Simulation summary

A neutral Ba interstitial in BaI2 in P31m (27-atom cell) was studied in HSEsol, where its calculated largest gap near EF equals 3.347 eV and its calculated HOMO-LUMO energy gap ΔEHL equals 0.243 eV.